DFT results

| Crystal | Case | Method | Remark | EIS − E(DB⁰) − E(HF, gas) [eV] | ΔETS vs. DB⁰ + HF(g) [eV] | Relative energy of the final state (zero: separated neutral dangling bond and HF gas molecule) [eV] |
|---|---|---|---|---|---|---|
| a Si dangling bond (backed by two Si and one O) near the interface of HfSiO4 on Si(001) | 0.7 Å into the Si from interface 1, the upper (001) face of Si against HfSiO4, total charge 0, reaction: Si• + HF → Si-F + H | LC-ωPBE | one path at one site in one model; the released atom ends up bonded, not free; not checked against measurements | -0.16 | 1.22 | -1.04 |
| near-interface Ge DB (three O back bonds) in nitrided GeO2 on Ge(001) | 5.1 Å into the amorphous GeO2 from interface 1, total charge 0, reaction: Ge• + HF → Ge-F + H | DFT (r2SCAN) | one path at one site in one model; the released atom ends up bonded, not free; not checked against measurements | -0.39 | 1.23 | -0.47 |